DFT results

Compound	System	Method	Remark	Result
amorphous InGaZnO4	O atom (bonded to 1 In, 2 Ga and 1 Zn; 3.29 Å from the defect) at an O vacancy holding one H (charge -1; as H on metal; the missing O was bonded to 2 In and 1 Ga; nearest metals Ga at 2.1 Å, Ga at 2.3 Å, In at 2.6 Å, In at 2.8 Å and In at 3.5 Å)	LAK on r2SCAN geometries	such values missed their lab check; a learned potential made the glass; it may ionize in a larger cell; metals trap two of the electrons, and in HSE06 such forms are almost never as stable as charge +1; the sign means little, as η is near 1	¹⁷O quadrupole coupling C_Q (eQV_zz/h) -3.59 MHz
amorphous In-Ga-Zn oxide (In:Ga:Zn = 1:2:1)	O atom (bonded to 1 In, 2 Ga and 1 Zn at 1.85 to 2.19 Å), defect-free, quenched sample 2	r2SCAN meta-GGA	such values missed their lab check; a learned potential made the glass; the sign means little, as η is near 1	¹⁷O quadrupole coupling C_Q (eQV_zz/h) 3.00 MHz; quadrupolar asymmetry parameter η$_Q$ 0.99
amorphous In-Zn oxide (In:Zn = 1:3)	O atom (bonded to 1 In and 3 Zn; 3.09 Å from the defect) at an O vacancy holding one H (charge -1; as H on metal; the missing O was bonded to 1 In and 3 Zn; nearest metals In at 1.4 Å, Zn at 1.8 Å, Zn at 2.1 Å, Zn at 2.7 Å and Zn at 3.3 Å)	LAK on r2SCAN geometries	such values missed their lab check; a learned potential made the glass; it may ionize in a larger cell; metals trap two of the electrons, and in HSE06 such forms are almost never as stable as charge +1	¹⁷O quadrupole coupling C_Q (eQV_zz/h) -2.48 MHz
a-InGaZnO (In:Ga:Zn = 4:1:1)	O atom (bonded to 2 In and 1 Ga; 2.97 Å from the defect) at interstitial H (charge -1; as H on metal; nearest metals In at 1.9 Å, Zn at 2.0 Å, In at 2.0 Å, Ga at 3.2 Å and In at 3.5 Å)	LAK on r2SCAN geometries	such values missed their lab check; a learned potential made the glass; usually not the lowest form at this charge	¹⁷O quadrupole coupling C_Q (eQV_zz/h) 5.44 MHz
a-InGaZnO (In:Ga:Zn = 3:1:1)	O atom (bonded to 3 In and 1 Zn at 2.10 to 2.24 Å), defect-free, quenched sample 3	r2SCAN with semicore states	such values missed their lab check; a learned potential made the glass	¹⁷O quadrupole coupling C_Q (eQV_zz/h) 2.88 MHz
a-InGaZnO (In:Ga:Zn = 10:1:1)	O atom (bonded to 3 In; 2.86 Å from the defect) at an O vacancy holding one H (charge -1; as H on metal; the missing O was bonded to 4 In; nearest metals In at 2.2 Å, In at 2.4 Å, In at 2.5 Å, In at 2.6 Å and In at 2.6 Å)	r2SCAN meta-GGA	such values missed their lab check; a learned potential made the glass; it may ionize in a larger cell; metals trap two of the electrons, and in HSE06 such forms are almost never as stable as charge +1	¹⁷O quadrupole coupling C_Q (eQV_zz/h) 5.01 MHz; quadrupolar asymmetry parameter η$_Q$ 0.39
a-InGaZnO (In:Ga:Zn = 2:1:1)	O atom (bonded to 2 In and 2 Zn; 3.83 Å from the defect) at interstitial H (charge -1; as H on metal; nearest metals Zn at 1.6 Å, In at 2.0 Å, In at 2.4 Å, Zn at 2.8 Å and Ga at 3.7 Å)	r2SCAN meta-GGA	such values missed their lab check; a learned potential made the glass; usually not the lowest form at this charge; includes a lasting rearrangement of the glass	¹⁷O quadrupole coupling C_Q (eQV_zz/h) -2.63 MHz; quadrupolar asymmetry parameter η$_Q$ 0.42
non-crystalline Ga-Zn oxide of metal composition Ga:Zn = 1:5	O atom (bonded to 1 Ga and 2 Zn; 3.89 Å from the defect) at interstitial H (charge -1; as a hydroxyl; nearest metals Zn at 2.5 Å, Zn at 2.5 Å, Zn at 2.6 Å, Zn at 2.6 Å and Zn at 3.1 Å)	LAK on r2SCAN geometries	such values missed their lab check; a learned potential made the glass; metals trap two of the electrons, and in HSE06 such forms are almost never as stable as charge +1; includes a lasting rearrangement of the glass	¹⁷O quadrupole coupling C_Q (eQV_zz/h) 4.60 MHz
a-InGaZnO (In:Ga:Zn = 3:2:1)	O atom (bonded to 3 In and 1 Ga at 1.87 to 2.40 Å), defect-free, quenched sample 1	HSE06 on r2SCAN geometries	such values missed their lab check; a learned potential made the glass	¹⁷O quadrupole coupling C_Q (eQV_zz/h) -2.64 MHz
non-crystalline Ga-Zn oxide of metal composition Ga:Zn = 2:1	O atom (bonded to 2 Ga and 1 Zn at 1.85 to 1.99 Å), defect-free, quenched sample 2	r2SCAN with semicore states	such values missed their lab check; a learned potential made the glass	¹⁷O quadrupole coupling C_Q (eQV_zz/h) 5.41 MHz
non-crystalline Ga-Zn oxide of metal composition Ga:Zn = 1:2	O atom (bonded to 1 Ga and 3 Zn at 1.85 to 2.06 Å), defect-free, quenched sample 2	r2SCAN meta-GGA	such values missed their lab check; a learned potential made the glass	¹⁷O quadrupole coupling C_Q (eQV_zz/h) -3.74 MHz; quadrupolar asymmetry parameter η$_Q$ 0.85
a-InGaZnO (In:Ga:Zn = 5:1:3)	O atom (bonded to 2 In, 1 Ga and 1 Zn; 2.50 Å from the defect) at interstitial H (charge -1; as H on metal; nearest metals Zn at 1.7 Å, Ga at 1.7 Å, Zn at 2.8 Å, Zn at 2.9 Å and Ga at 3.1 Å)	HSE06 on r2SCAN geometries	such values missed their lab check; a learned potential made the glass; usually not the lowest form at this charge; includes a lasting rearrangement of the glass	¹⁷O quadrupole coupling C_Q (eQV_zz/h) -2.70 MHz